Simulation summary

Formula; System; Theory; Remark; O–Al bond length [Å]; O–Mo bond length to the adsorbate [Å]
amorphous Al2O3 with 7.2 OH per nm²; "surface O atom (bonded to Al, and to Mo of the adsorbate; 2.1 Å below the adsorbate-free surface's top heavy atom) beside intact adsorbed MoF6, coverage 0.90 per nm²"; r2SCAN+rVV10; "one small patch, and a learned potential made the glass; the surface is metastable, as it has a lower form; includes a rearrangement of the slab; at best metastable, as a reacted form is lower; a bond of the surface opens"; 1.90; 1.84